Simulation summary

MACE-MPA-0 (machine-learned potential) run on CuBO2 (No. 12) (remark: without LO-TO splitting) finished: highest Γ-point phonon frequency = 1027 cm^-1
DFT-PBEsol run on Mg4ZnS5 (No. 160) (remark: without LO-TO splitting) finished: highest Γ-point phonon frequency = 410 cm^-1
DFT-PBEsol run on HfMo5Ga2 (No. 115) (remark: without LO-TO splitting) finished: highest Γ-point phonon frequency = 287 cm^-1
MACE-MPA-0 (machine-learned potential) run on SmGaSe2 (No. 6) (remark: without LO-TO splitting) finished: highest Γ-point phonon frequency = 204 cm^-1
DFT-r2SCAN run on BaMnO2 (No. 63), lattice parameters set to BaCuO2 values (remark: without LO-TO splitting) finished: highest Γ-point phonon frequency = 581 cm^-1
Stillinger-Weber (force field) run on ZnHgSeTe (No. 156), (001) plane strained biaxially by +3%, remaining dimensions unchanged (remark: without LO-TO splitting) finished: highest Γ-point phonon frequency = 284 cm^-1
DFT-HSE06 run on Ta2W2Co (No. 139) (remark: not the ground state; without LO-TO splitting) finished: highest Γ-point phonon frequency = 218 cm^-1
DFT-PBEsol run on Al4GeSiO10 (No. 38) (remark: without LO-TO splitting) finished: highest Γ-point phonon frequency = 934 cm^-1
DFT-PBEsol run on InGaAl2P4 (No. 8), -4.5% isotropic strain within the (001) plane (remark: without LO-TO splitting) finished: highest Γ-point phonon frequency = 472 cm^-1
DFT-r2SCAN run on MgLaAgIn (No. 216) (remark: without LO-TO splitting) finished: highest Γ-point phonon frequency = 173 cm^-1
DFT-PBEsol run on CoPdGe4 (No. 166), (0001) plane strained biaxially by -3%, remaining dimensions unchanged (remark: without LO-TO splitting) finished: highest Γ-point phonon frequency = 273 cm^-1
SevenNet-l3i5 (machine-learned potential) run on HgSnSTe (C2/m) (remark: without LO-TO splitting) finished: highest Γ-point phonon frequency = 150 cm^-1